crystal & case & method & remark & result \\
\hline
amorphous SiO2 with 4.1 OH per nm² & reaction Ru(chd)(CO)3 → Ru(chd)(CO)2* + CO (Ru(chd)(CO)3 = tricarbonyl(1,3-cyclohexadiene)ruthenium), 1.45 nm² cell, gas at 10 Pa & transition-state theory on HSE06-D3(BJ)//r2SCAN+rVV10 & r2SCAN+rVV10 missed its lab check on sticking probabilities; a lower path may exist; one patch of a glass that a learned potential made; the slab has a lower form; with estimated vibrations & Arrhenius activation energy for reaction from the adsorbed state (250 °C) 1.81 eV; log10 of the forward rate constant from the adsorbed state (s⁻¹) at 250 °C -2.6; log k$_b$ (base 10, backward reaction, s⁻¹) at 250 °C 11.0; log10 γ (γ = reaction probability per collision) at 250 °C -12.6 \\
amorphous Si3N4 with 4.3 NH2 and 4.3 NH per nm² & reaction N-H* + MoCl5 → N-MoCl4* + HCl at a full inhibitor layer of acetylacetone (enol) (bound by Hacac + NH2* → C5H7O2* + NH3; 3.4 per nm²), less one molecule per cell,, 1.16 nm² cell, gas at 10 Pa & transition-state theory on optB88-vdW//r2SCAN+rVV10 & not checked against measurements; from a constrained structure, not a true saddle; its edge-sharing tetrahedra may be unusually reactive; one patch of a glass that a learned potential made; the slab has a lower form; the true top may be higher; with estimated vibrations & Arrhenius activation energy for reaction from the adsorbed state (400 °C) 1.74 eV; log10 of the forward rate constant from the adsorbed state (s⁻¹) at 400 °C 0.2; log10 γ (γ = reaction probability per collision) at 400 °C -7.3 \\
bare Ru(0001) & reaction Ru(tmm)(CO)3 → C7H5O3Ru* + H* (by C-H scission; Ru(tmm)(CO)3 = tricarbonyl(trimethylenemethane)ruthenium) at a full inhibitor layer of 1,2,4-triazole (bound by triazole → C2H3N3*; 3.8 per nm²), 1.57 nm² cell, gas at 10 Pa & transition-state theory on rev-vdW-DF2//r2SCAN+rVV10 & not checked against measurements; with estimated vibrations & Arrhenius activation energy for reaction from the adsorbed state (250 °C) 1.11 eV; log10 of the forward rate constant from the adsorbed state (s⁻¹) at 250 °C 1.7; log k$_b$ (base 10, backward reaction, s⁻¹) at 250 °C 6.2; log10 γ (γ = reaction probability per collision) at 250 °C -11.4 \\
bare W(110) & reaction MoCp2H2 → C10H11Mo* + H* (by C-H scission; MoCp2H2 = bis(cyclopentadienyl)dihydridomolybdenum) at a full inhibitor layer of acetic acid (bound by AcOH → C2H3O2* + ½ H2; 7.4 per nm²), less one molecule per cell,, 1.48 nm² cell, gas at 10 Pa & transition-state theory on rev-vdW-DF2//r2SCAN+rVV10 & not checked against measurements; a higher saddle may lie on the way; with estimated vibrations & Arrhenius activation energy for reaction from the adsorbed state (250 °C) 3.27 eV; log10 of the forward rate constant from the adsorbed state (s⁻¹) at 250 °C -19.3; log10 γ (γ = reaction probability per collision) at 250 °C -33.8 \\
amorphous Al$_2$O$_3$ surface bearing 7.2 OH groups per nm² & reaction [C6H13S]* + MoCl5 → Cl* + [C6H13S]MoCl4 at a full inhibitor layer of hexanethiol (bound by HexSH + OH* → C6H13S* + H2O; 4.5 per nm²), surface cell area 1.11 nm², p = 10 Pa & transition-state theory on optB88-vdW//r2SCAN+rVV10 & not checked against measurements; from a constrained structure, not a true saddle; one patch of a glass that a learned potential made; the slab has a lower form; the top may be a constrained point on the way into the layer; with estimated vibrations & Arrhenius activation energy for reaction from the adsorbed state (400 °C) 0.78 eV; log10 of the forward rate constant from the adsorbed state (s⁻¹) at 400 °C 4.5; log10 γ (γ = reaction probability per collision) at 400 °C -7.8 \\